Calculated properties

We ran HSE06 + SOC on hole transport in Sc₂O₂Se [No. 194] and found that its (S²σ/τ)_max at T = 600 K subject to abs(S) ≥ 100 μV/K is 14 ×10¹⁰ W/(m K² s) and its (S²σ/τ)_max at T = 900 K subject to abs(S) ≥ 100 μV/K is 30 ×10¹⁰ W/(m K² s).

We ran r2SCAN + SOC on hole transport in BiSrO₃ [No. 15] (remark: The undoped crystal's own electrons and holes change the coefficient by 10 μV/K or more up to 10¹⁸ per cm³ at 600 K and up to 10¹⁹ at 900 K, and the second set's often at heavier doping and lower temperature too. Those values, of which some even have their sign reversed, hang on the gap, and on giving electrons and holes the same relaxation time. r2SCAN usually makes a gap too narrow. HSE06 gives these bands a gap of 1.29 eV) and found that its (PF/τ)_max (300 K) is 26 ×10¹⁰ W/(m K² s), its (PF/τ)_max (600 K) is 40 ×10¹⁰ W/(m K² s) and its (PF/τ)_max (900 K) is 48 ×10¹⁰ W/(m K² s).

We ran r2SCAN + SOC on free carriers (electrons) in PdZrGe [No. 62] (remark: The undoped crystal's own electrons and holes change the coefficient by 10 μV/K or more up to 10²⁰ per cm³ at 300 K, up to 10²¹ at 600 K and up to 10²¹ at 900 K, and the second set's often at heavier doping and lower temperature too. Those values hang on the overlap, and on giving electrons and holes the same relaxation time. HSE06 gives these bands no gap) and found that its (PF/τ)_max (300 K) is 7.2 ×10¹⁰ W/(m K² s), its (PF/τ)_max (600 K) is 23 ×10¹⁰ W/(m K² s) and its (PF/τ)_max (900 K) is 31 ×10¹⁰ W/(m K² s).

When free carriers (electrons) in MgLi₂Si [No. 215] is calculated with HSE06 + SOC, the (PF/τ)_max (300 K) is 10 ×10¹⁰ W/(m K² s), the (PF/τ)_max (600 K) is 27 ×10¹⁰ W/(m K² s) and the (PF/τ)_max (900 K) is 48 ×10¹⁰ W/(m K² s).

We ran r2SCAN + SOC on hole transport in GaInCu₂Te₄ [No. 82] (remark: The undoped crystal's own electrons and holes change the coefficient by 10 μV/K or more up to 10¹⁸ per cm³ at 600 K and up to 10¹⁹ at 900 K, and the second set's often at heavier doping and lower temperature too. Those values, of which some even have their sign reversed, hang on the gap, and on giving electrons and holes the same relaxation time. r2SCAN usually makes a gap too narrow. HSE06 gives these bands a gap of 1.00 eV) and found that its (S²σ/τ)_max at T = 600 K subject to abs(S) ≥ 100 μV/K is 17 ×10¹⁰ W/(m K² s) and its (S²σ/τ)_max at T = 900 K subject to abs(S) ≥ 100 μV/K is 37 ×10¹⁰ W/(m K² s).

We ran HSE06 + SOC on hole transport in RbSr₄B₃O₉ [No. 40] (remark: The holes are so heavy that they may hop rather than move in bands, which the calculation assumes) and found that its (PF/τ)_max (300 K) is 4.3 ×10¹⁰ W/(m K² s), its (PF/τ)_max (600 K) is 3.5 ×10¹⁰ W/(m K² s) and its (PF/τ)_max (900 K) is 2.9 ×10¹⁰ W/(m K² s).

We ran r2SCAN + SOC on electrons in Sn2S3 [P21/m] (remark: The undoped crystal's own electrons and holes change the coefficient by 10 μV/K or more up to 10¹⁸ per cm³ at 600 K and up to 10¹⁹ at 900 K, and the second set's often at heavier doping and lower temperature too. Those values hang on the gap, and on giving electrons and holes the same relaxation time. r2SCAN usually makes a gap too narrow. HSE06 gives these bands a gap of 0.95 eV) and found that its (PF/τ)_max (300 K) is 12 ×10¹⁰ W/(m K² s), its (PF/τ)_max (600 K) is 38 ×10¹⁰ W/(m K² s) and its (PF/τ)_max (900 K) is 62 ×10¹⁰ W/(m K² s).

We ran r2SCAN + SOC on free carriers (electrons) in Bi₂Se₃O₁₀ [No. 15] and found that its (PF/τ)_max (300 K) is 4.5 ×10¹⁰ W/(m K² s), its (PF/τ)_max (600 K) is 5.6 ×10¹⁰ W/(m K² s) and its (PF/τ)_max (900 K) is 7.2 ×10¹⁰ W/(m K² s).

We ran HSE06 + SOC on hole transport in MgTe₂O₅ [No. 60] and found that its (PF/τ)_max (300 K) is 4.4 ×10¹⁰ W/(m K² s), its (PF/τ)_max (600 K) is 12 ×10¹⁰ W/(m K² s) and its (PF/τ)_max (900 K) is 20 ×10¹⁰ W/(m K² s).

When free carriers (electrons) in 6H-perovskite CaBa₃Sb₂O₉ is calculated with r2SCAN + SOC, the (PF/τ)_max (300 K) is 2.7 ×10¹⁰ W/(m K² s), the (PF/τ)_max (600 K) is 7.5 ×10¹⁰ W/(m K² s) and the (PF/τ)_max (900 K) is 12 ×10¹⁰ W/(m K² s).

When free carriers (electrons) in stillwellite-type strontium borophosphate is calculated with r2SCAN + SOC, the (PF/τ)_max (300 K) is 2.9 ×10¹⁰ W/(m K² s), the (PF/τ)_max (600 K) is 8.0 ×10¹⁰ W/(m K² s) and the (PF/τ)_max (900 K) is 14 ×10¹⁰ W/(m K² s).

We ran r2SCAN + SOC on hole transport in Sn₃Sr₂O₈ [No. 12] (remark: The holes are so heavy that they may hop rather than move in bands, which the calculation assumes) and found that its (PF/τ)_max (300 K) is 14 ×10¹⁰ W/(m K² s), its (PF/τ)_max (600 K) is 20 ×10¹⁰ W/(m K² s) and its (PF/τ)_max (900 K) is 23 ×10¹⁰ W/(m K² s).